formula & space group & method & remark & E(α = 1 μm⁻¹) [eV] \\
\hline
TiGeO3 & R-3 & r2SCAN with independent particles and HSE06's gap, where absorption reaches 1 per μm & by direct transitions alone, 0.48 eV above the indirect gap & 2.47 \\